Simulation summary

wurtzite AlN (P63mc), B on Al's site next to B on Al's site, charge -1, spin 1/2, about C1 symmetry, nucleus: N with 1 B at 1.58 Å and 3 Al at 1.91 to 1.92 Å, 1.58 Å from the atom with the most spin
functional: HSE06
remark: this charge is never the stable one
¹⁴N isotropic hyperfine coupling constant: 13.3 MHz
¹⁴N anisotropic hyperfine constant b (A∥ = a + 2b): 2.03 MHz
quadrupolar coupling constant C_Q for nitrogen-14: 1.40 MHz
asymmetry parameter of the electric-field-gradient (EFG) tensor: 0.11
net spin within the atom's Voronoi cell: 0.046 electrons
s contribution to the site's PAW-sphere spin magnetisation: 0.004 electrons